Simulation summary

InAl4Sb5 in R3m by DFT (PBEsol) => formation energy from the elements -0.09 eV per atom
NbMoS2Se2 in P-6m2, no. 187, substitutional Cl impurity at the Se site, 1/8 substitution by PBE+D3(BJ) => substitution energy -1.17 eV
wurtzite CdS in P63mc, (11-20) surface, 6.3 Å film by DFT (PBE) => E_surf 0.34 J/m2
W3S5Se in Cm, sheet, 2 layers by DFT-LDA (remark: doubtful) => valence band maximum below the vacuum level 5.19 eV
Al2Ga3P5 in Cm, no. 8 by HSE06@PBE => calculated energy gap 2.24 eV
AlInN2 (11-20) surface in P3m1, no. 156, d_slab = 8.3 Å by PET-MAD-S 1.6 (machine-learned potential) => E_surf 1.54 J/m2
In2PBr in Pmn21, (100) surface, 8.3 Å film by PBEsol+D3(BJ) => electron affinity χ 4.44 eV
dhcp Al in P63/mmc, neutral Al interstitial, 48-atom cell by DFT (PBE) => maximum host-atom displacement Δr_max 1.178 Å
4H-SiC (10-10) surface, 8.0 Å layer with hydrogen surface passivation by HSEsol => valence band maximum below the vacuum level 5.61 eV
Sn7S2Se5 (1 1 0) surface in C2/m, no. 12, d_slab = 8.1 Å by DFT (PBEsol) => E_surf 0.35 J/m2
MnNb (10-10) surface in R-3m, no. 166, d_slab = 5.2 Å by DFT (PBE) (remark: doubtful) => mean nearest-neighbour distance 2.388 Å, slab thickness between the outermost nuclei 4.073 Å, separation of the closest pair of atoms 2.252 Å
BiSbSeTe2 in R3m, no. 160, nanosheet, layer count 1 by PET-OMat-S+D3(BJ) (machine-learned potential) => formation energy from the elements -0.17 eV per atom
Cr2F5 in C2/c, no. 15, substitutional Mo impurity at the Cr site (6-fold site), 1/8 substitution by DFT-LDA => substitution energy 2.01 eV
PdRuSi2 (0 0 1) surface in P2_1, no. 4, d_slab = 9.4 Å by DFT (PBEsol) => E_surf 2.04 J/m2
rhombohedral GeTe (11-20) surface, d_slab = 10.6 Å by DFT (PBEsol) (remark: doubtful: it includes the strain energy of another functional's geometry) => E_surf 0.41 J/m2
GeSi3O8 in P2/m, no. 10, neutral vacancy on the Si sublattice (site 1 of 2), 48-atom simulation cell, with respect to the elemental phases by DFT (PBEsol) => formation enthalpy 14.37 eV
Pb3C2Ge (11-20) surface in P3m1, no. 156, d_slab = 4.0 Å by DFT (PBE) => electron affinity χ 4.13 eV
Cu2As (1 0 0) surface in P4/nmm, no. 129, d_slab = 9.6 Å by DFT (PBE) => density of states within about 0.2 eV of the Fermi energy 0.326 states/eV per atom
LiC in Immm, (010) surface, 21.7 Å film by DFT (PBEsol) => calculated energy gap 2.55 eV
O3-NaCoO2 in R-3m, (11-20) surface, 8.8 Å film by DFT (PBE) => mean nearest-neighbour distance 2.000 Å, slab thickness between the outermost nuclei 7.993 Å, separation of the closest pair of atoms 1.844 Å
TiSSe in P-3m1, neutral Se-on-S antisite, 24-atom cell by GFN1-xTB (tight binding) (remark: doubtful: it relaxed to a cell whose proportions differ from the given one's by over 8%) => density of states within about 0.4 eV of the Fermi energy 0.807 states/eV per atom
GaAs (1 1 0) surface, d_slab = 6.1 Å by PBE+D3(BJ) (remark: doubtful: it includes the strain energy of another functional's geometry) => E_surf 0.83 J/m2; vs experiment: surface energy 0.76 J/m² ((110) face, fracture surface energy)
In3Al3Sb4As2 in Cm by MACE-MPA-0+D3(BJ) (machine-learned potential) => formation energy from the elements -0.11 eV per atom
Zn4TeSe3 in P-43m, no. 215, neutral vacancy on the Zn sublattice, calculated in a cell of 32 atoms by PBE+D4 (remark: doubtful: the moment doesn't fit the electron count, so bands are partly filled on this k-mesh) => net spin magnetic moment per cell 0.884 μ_B, maximum spin magnetic moment on a single atom 0.329 μ_B